Relaxed structures from a DFT study of the gas-phase addition WOF4 + SiH4 → W(SiH3)(OH)F4

They can include metastable forms and fragments. Learned potentials proposed many of the starting structures.

A free molecule (4 F, 4 H, 1 O, 1 Si and 1 W atoms, singlet), relaxed in ωB97X-D3(BJ):
11
pbc="F F F"
W -0.849 -0.334 -0.046
F -0.962 0.123 1.737
F -0.11 1.43 -0.564
F -0.297 -1.136 -1.612
F -1.331 -2.038 0.5
O -2.292 0.63 -0.694
H -2.115 1.537 -1
Si 1.656 -0.063 0.356
H 1.863 1.033 1.325
H 2.318 0.173 -0.943
H 2.12 -1.356 0.94
